DFT results

## gaseous InMe2(CO), name: carbonyldimethylindium
ωB97M-V//ωB97X-D3(BJ) results
remark: not checked against measurements
adiabatic ionisation energy: 5.58 eV

## gaseous ZrBr3, name: zirconium tribromide
r²SCAN-D4//ωB97X-D3(BJ) results
remark: not checked against measurements
adiabatic ionisation energy: 7.59 eV
electron affinity (vertical): 1.24 eV